| Compound | Space group | Case | Method | Remark | Result |
|---|---|---|---|---|---|
| La2PtPd3Al4 | P-4m2 | Si substituting for Al (site 2 of 3), 1 in 16 | HISS | - | electronic density of states near the Fermi level (within about 0.4 eV) 0.548 states/eV per atom |
| La2ScPd4Si3 | C222, no. 21 | point defect Ga_Si (5-fold site), substitution level 1/9 | HSE06 | - | electronic density of states near the Fermi level (within about 0.4 eV) 0.482 states/eV per atom |
| ordered Sn0.2Ge0.8S0.8Te0.2 (11-20) surface | R3m, no. 160 | film thickness 7.8 Å | r²SCAN | - | E_vac − E_CBM 3.97 eV |
| MnTiF6 | Fm-3m | neutral Ti vacancy, 32-atom cell | r²SCAN | - | theoretical largest eigenvalue gap in the neighborhood of the Fermi level 2.203 eV; theoretical energy separation between the highest filled and lowest empty states 0.000 eV |
| Nb2FeNiSn2 | I-42d, no. 122 | - | LDA | - | cell volume per atom 16.9 Å^3/atom |
| In2ScAg3 | P4/mmm, no. 123 | - | PBEsol | - | electronic density of states near the Fermi level (within about 0.4 eV) 0.499 states/eV per atom |
| In2ZrSe3 | P2_1/m, no. 11 | 2D sheet, layer count 2 | rVV10 | - | theoretical Eg (direct) 0.283 eV |
| MgScPd4Ga2 | R-3m, no. 166 | point defect Sc_Pd^0 (next to 4 Ga, 3 Mg and 1 Sc), supercell size: 32 atoms, reference: pure elements | r²SCAN | doubtful | E_form 0.96 eV |
| TaMoSiC3 | Cm, no. 8 | - | r²SCAN | - | electronic density of states near the Fermi level (within about 0.4 eV) 0.452 states/eV per atom; Hill shear modulus 86.42 GPa; E_VRH 229.6 GPa; Voigt-Reuss-Hill Poisson ratio ν_VRH 0.328; polycrystalline longitudinal sound velocity 6.660 km s⁻¹; shear sound speed (polycrystalline) 3.369 km s⁻¹ |
| MgTiCuIn | P4mm, no. 99 | - | r²SCAN | - | unit-cell parameter a 3.044 Å; cell length c 7.570 Å; mass per unit volume 5.930 g/cc; mean distance to the closest neighbouring atom 2.746 Å; shortest interatomic distance 2.637 Å |
| YSc2Rh3 | P4/mmm, no. 123 | point defect Rh_Y^0, supercell size: 24 atoms, reference: pure elements | r²SCAN | - | E_form 1.95 eV |
| Y2GaTe | R-3m, no. 166 | - | HSE06 | - | theoretical Eg 0.00 eV |